DFT results

Calculations on a free-standing 2D crystal of AlCl₃ (biaxial strain ε_∥ = +2%) with DFT (LDA) yield an electron affinity of 2.6 eV.

With DFT (PBE), we obtain for a nanosheet of ordered Sn$_{0.5}$Ge$_{0.5}$S (in-plane uniaxial ε = -0.75%, ⊥ shortest lattice translation) an electron affinity of 3.8 eV.

Calculations on a nanosheet of ordered W$_{0.5}$Mo$_{0.5}$O$_{3}$ (biaxial in-plane strain ε = +0.8%) with DFT (r2SCAN) (remark: doubtful) yield an electron affinity of 6.8 eV.

With PW91, we obtain for a nanosheet of ordered WS$_{0.5}$Se$_{1.5}$ (in-plane uniaxial ε = +1%, ⊥ shortest lattice translation) (remark: doubtful) an electron affinity of 3.6 eV.

With hybrid DFT (HSE06), we obtain for a nanosheet of MoO$_{2}$ an electron affinity of 5.7 eV.

Calculations on a nanosheet of MnBi$_{2}$Te$_{4}$ with WC yield an electron affinity of 4.1 eV.

With DFT (PBEsol), we obtain for a nanosheet of ordered W$_{0.5}$Mo$_{0.5}$S$_{2}$ an electron affinity of 4.0 eV.

With DFT (PBE), we obtain for a nanosheet of ordered In$_{0.75}$Ga$_{0.25}$Se$_{0.75}$S$_{0.25}$ an electron affinity of 4.3 eV.

With DFT (PBEsol), we obtain for a nanosheet of PtS$_{2}$ an electron affinity of 4.6 eV.

With DFT (PBEsol), we obtain for a nanosheet of HfSSe (uniaxial Δa/a$_{0}$ = +3.2%, with a the shortest lattice vector) (remark: doubtful) an electron affinity of 5.0 eV.

Calculations on a sheet of Sb2SeTe2 with WC (remark: doubtful) yield an electron affinity of 4.3 eV.

Calculations on a nanosheet of BAs with RPBE yield an electron affinity of 4.1 eV.

Calculations on a nanosheet of MoSSe (in-plane uniaxial ε = -1.5%, ⊥ shortest lattice translation) with DFT (PBE) (remark: doubtful) yield an electron affinity of 4.4 eV.

Calculations on a nanosheet of ordered AlSe$_{0.5}$S$_{0.5}$ with r2SCAN+D3(BJ) yield an electron affinity of 3.9 eV.

Calculations on a nanosheet of Sb$_{2}$S$_{3}$ (in-plane uniaxial ε = -2%, ⊥ shortest lattice translation) with DFT (LDA) yield an electron affinity of 4.5 eV.

With DFT (LDA), we obtain for a nanosheet of WS$_{2}$ an electron affinity of 4.0 eV.